DFT results

Within hybrid DFT (HSE06), a 2D sheet of BiSbSe2Te is found to have an electron affinity (EA) of 4.59 eV.
RbPCrO4 (Pna21) was studied in PBE+U, where its maximum spin magnetic moment on a single atom equals 3.730 μ_B.